Q: What does vdW-DF-cx give for calcite-type ScBO3 (space group R-3c) (+2.4% shear strain between [0001] and [1-100])?
A: The energy relative to the unstrained cell is 1.445 meV/atom and the shear stress is 1.896 GPa.

Q: What does PET-MAD-S 1.6 (machine-learned potential) give for SiSbAsO7 (space group P63) (+1.6% biaxial strain in the (11-20) plane)?
A: The energy relative to the unstrained cell is 3.534 meV/atom and the mean in-plane stress, positive in tension is 2.581 GPa.

Task: estimate the PET-OMat-S (machine-learned potential) result for the Fe-Pd-Ni compound FePdNi2 (space group Pmm2) (sheared by +2.25% between the [010] and [100] axes).
Answer: energy relative to the unstrained cell 2.191 meV/atom and shear stress 2.551 GPa

Q: What does GFN1-xTB (tight binding) give for ordered Si0.5Ge0.125Sn0.375 (space group P2) (-3% (001) biaxial strain)?
A: The energy relative to the unstrained cell is 11.60 meV/atom and the mean in-plane stress, positive in tension is -2.447 GPa.

Q: What does MACE-MPA-0 (machine-learned potential) give for hexagonal LaCl3 (+2.4% (0001) biaxial strain)?
A: The energy relative to the unstrained cell is 3.756 meV/atom and the mean in-plane stress, positive in tension is 0.845 GPa.

Task: estimate the MACE-MPA-0 (machine-learned potential) result for strontium scandium tantalum oxide (Sr2ScTaO6) (space group C2/c) (+1.5% biaxial strain in (001), no Poisson relaxation).
Answer: energy relative to the unstrained cell 6.148 meV/atom and mean in-plane stress, positive in tension 4.728 GPa

Q: What does MACE-MPA-0 (machine-learned potential) give for the W-Mo compound W5Mo2 (space group C2/m) (-1.6% (010) biaxial strain)?
A: The energy relative to the unstrained cell is 14.93 meV/atom and the mean in-plane stress, positive in tension is -9.745 GPa.

Q: What does MACE-MPA-0 (machine-learned potential) give for monoclinic Rb2MoO4 (under uniaxial strain of +3% in the [100] direction, other dimensions fixed)?
A: The energy relative to the unstrained cell is 1.929 meV/atom and the uniaxial stress, positive in tension is 0.863 GPa.

Task: estimate the PBE result for Ba2SrZr2SnO9 (space group P3m1) (-2% (0001) biaxial strain) (remark: doubtful).
Answer: energy relative to the unstrained cell 11.14 meV/atom

Q: What does PET-OMat-S (machine-learned potential) give for InGaPAs (space group Pm) (+1.5% biaxial strain in the (100) plane)?
A: The energy relative to the unstrained cell is 4.444 meV/atom and the mean in-plane stress, positive in tension is 1.854 GPa.

Q: What does MACE-MPA-0 (machine-learned potential) give for magnesium palladium arsenide (Mg3Pd3As4) (space group P-43m) (uniaxially strained by +1.6% along [111])?
A: The energy relative to the unstrained cell is -0.882 meV/atom and the uniaxial stress, positive in tension is -0.701 GPa.

Q: What does PET-MAD-S 1.6 (machine-learned potential) give for yttrium lutetium oxide (YLuO3) (space group P-3m1) (+1% biaxial strain in (0001), no Poisson relaxation)?
A: The energy relative to the unstrained cell is 3.255 meV/atom and the mean in-plane stress, positive in tension is 3.883 GPa.